Computed values

HSE06-D3(BJ)//r²SCAN+rVV10 with a CCSD(T) cluster correction predicts that the etch step (*O)2SiF2 + CH2F2(g) → (*O)SiF3 + *OCH2F (CH2F2 breaking the Si-O back bond; once the site has reacted with 1 HF) on SiO2 (amorphous, OH surface density 4.1/nm²) (at the Si atom initially bonded to two F (1.57, 1.58 Å) and two O (1.60, 1.61 Å), 1.61 Å bond cleaved, 1.45 nm² surface cell) (remark: r2SCAN+rVV10 missed its lab check on barriers; one patch of a glass that a learned potential made; one site of one small amorphous model; the surface is metastable, as it has a lower form) has a barrier height ΔE‡ above the adsorbed pre-reaction complex of 2.64 eV, a relative TS energy (separated reactants = 0) of 2.19 eV and a back-reaction barrier of 2.61 eV.
LAK ΔSCF on r²SCAN geometries predicts that an O atom (of a hydroxyl; neighbours Ga at 1.88 Å (which has 4 O), In at 2.15 Å (5 O); H at 0.993 Å; 0.99 Å from the defect) at an O vacancy holding two H (charge +2; as one H on metal and a hydroxyl; the missing O was bonded to 2 In and 2 Zn; nearest metals Zn at 1.9 Å, Zn at 2.0 Å, In at 2.3 Å, In at 2.7 Å and Ga at 3.5 Å) in low-density a-InGaZnO4 (ρ = 5.24 g/cm³) (remark: a learned potential made the glass; without the cell's charged background, about 0.2 eV higher per unit of positive charge) has an O 1s chemical shift in binding energy, referenced to the average of all O sites in the defect-free film of 1.22 eV.
r²SCAN with spin–orbit coupling + Boltzmann transport with a constant mean free path predicts that shandite Rh3Tl2S2 (r2SCAN-relaxed structure) (remark: the same calculation in r2SCAN missed its lab check) has an apparent carrier concentration from the magnitude of the mean Hall coefficient at 295 K of 1.15 ×10²² cm⁻³ and a μ_Hall/ℓ (T = 295 K, MFP ℓ in nm) of 2.81 cm2/V·s.
B2GP-PLYP-D3(BJ)//ωB97X-D3(BJ) predicts that the gas-phase dissociative electron attachment e⁻ + PdOCl → PdO⁻ + Cl (remark: not checked against measurements; spin-contaminated) has a thermodynamic energy threshold E_thr at 0 K of 1.75 eV.